We ran DFT (r2SCAN) on a (010)-oriented surface of MnCo (Imma) and found that its γ_surf is 2.22 J/m².
When a (311)-oriented surface of V2SiO4 (Fd-3m) is calculated with r²SCAN+U (remark: may be polar), the γ_surf is 1.92 J/m².
When the (100) surface of ZnAl2Se4 (I-4) is calculated with DFT (r2SCAN), the γ_surf is 0.56 J/m².
When a (011)-oriented surface of Pt2Al3Si (Pmma) is calculated with DFT (r2SCAN), the γ_surf is 1.30 J/m².
When a (001)-oriented surface of orthorhombic strontium zirconate (Pnma) is calculated with DFT (r2SCAN), the γ_surf is 1.31 J/m².
When a (331)-oriented surface of HfVPd6 (Fm-3m) is calculated with DFT (r2SCAN), the γ_surf is 1.97 J/m².
When a (110)-oriented surface of Sr3Ti4Si16N28 (P-43m) is calculated with DFT (r2SCAN), the γ_surf is 1.80 J/m².
When a (041)-oriented surface of Fe2AlB2 (Pbam) is calculated with DFT (r2SCAN), the γ_surf is 2.34 J/m².
We ran DFT (r2SCAN) on a (101)-oriented surface of tetragonal molybdenum disilicide and found that its γ_surf is 2.34 J/m².
When a (100)-oriented surface of TcNiSi2 (P21) (spin polarization neglected) is calculated with DFT (r2SCAN), the γ_surf is 1.57 J/m².
We ran DFT (r2SCAN) on a (101)-oriented surface of MgOs2O6 (Pnn2) (remark: may be polar) and found that its γ_surf is 1.03 J/m².
We ran DFT (r2SCAN) on a (110)-oriented surface of Nb4W5Bi (P4/m) and found that its γ_surf is 2.15 J/m².
We ran r²SCAN+rVV10 on a (11-20)-oriented surface of Zn2In2S5 (R3m) and found that its γ_surf is 0.56 J/m².
When a (101)-oriented surface of AgAs3 (I-42d) is calculated with r²SCAN+rVV10, the γ_surf is 0.44 J/m².
When a (001)-oriented surface of MnFe2 (I4/mmm) is calculated with DFT (r2SCAN), the γ_surf is 2.15 J/m².
When the (105) surface of T′-La2CuO4 (I4/mmm) is calculated with DFT (r2SCAN) (remark: may be polar), the γ_surf is 0.97 J/m².
When a (10-11)-oriented surface of Co6PdPt (P-6m2) is calculated with DFT (r2SCAN), the γ_surf is 2.32 J/m².
We ran r²SCAN+rVV10 on a (001)-oriented surface of PtSb4Si4Te11 (P1) and found that its γ_surf is 0.15 J/m².
When a (112)-oriented surface of MoTc2B2 (C2/m) is calculated with DFT-PBEsol, the γ_surf is 2.91 J/m².
When a (110)-oriented surface of CdAs2 (cadmium diarsenide) (I4122) is calculated with DFT (r2SCAN), the γ_surf is 0.60 J/m².
We ran DFT (r2SCAN) on a (310)-oriented surface of NbWO4 (I41md) and found that its γ_surf is 1.61 J/m².
When a (100)-oriented surface of Bi2Mg10Te7 (P21) is calculated with r²SCAN+rVV10, the γ_surf is 0.38 J/m².
We ran DFT (r2SCAN) on a (121)-oriented surface of LiBe4BN4 (Pmmn) and found that its γ_surf is 0.94 J/m².
When a (001)-oriented surface of BaAu2S2 (I41/amd) is calculated with DFT (r2SCAN), the γ_surf is 0.54 J/m².
We ran DFT (r2SCAN) on a (211)-oriented surface of NaAlTe2 (I-42d) and found that its γ_surf is 0.36 J/m².
When a (0001)-oriented surface of Y3VAl12C12 (P-3m1) is calculated with DFT (r2SCAN) (remark: may be polar), the γ_surf is 1.78 J/m².
When a (01-15)-oriented surface of Ca3Pm3TlSnN2 (R-3m) is calculated with r²SCAN+rVV10, the γ_surf is 1.35 J/m².
When a (100)-oriented surface of RuSbS (P21/c) is calculated with r²SCAN+rVV10, the γ_surf is 1.53 J/m².
When a (012)-oriented surface of CaBe(CO3)2 (C2221) is calculated with DFT (r2SCAN) (remark: perhaps lowered by a distortion), the γ_surf is 0.53 J/m².
We ran DFT (r2SCAN) on a (122)-oriented surface of Nb12MoSn3 (Pmmm) and found that its γ_surf is 2.22 J/m².
When a (100)-oriented surface of BaLu2S4 (Pnma) is calculated with DFT (r2SCAN), the γ_surf is 0.69 J/m².
When a (111)-oriented surface of V9InSn2 (Cmcm) is calculated with DFT-PBEsol, the γ_surf is 2.07 J/m².